DFT results

- NiP2S4 (space group C2/m): DFT (PBE) mean bond length between the P site and its 9 nearest neighbours 2.736 Å